Within PBEsol, sodium nitride [P6/mmm] (sheared by +3.38% between the [0001] and [1-100] axes) is found to have a total energy per atom referenced to zero strain of 0.694 meV/atom and a stress in shear of 0.329 GPa.